| formula | space group | functional | V_d | difference in optical absorption threshold between polarizations [eV] | high-frequency dielectric constant ε_∞ in the independent-particle approximation | photovoltaic efficiency limit for an absorber thickness of 500 nm [%] | abs. coeff. (589 nm) [per μm] |
|---|---|---|---|---|---|---|---|
| GaO3Sc | P63cm | r2SCAN with independent particles and HSE06's gap | 40.3 | 0.01 | 3.85 | 0.0 | 0.00 |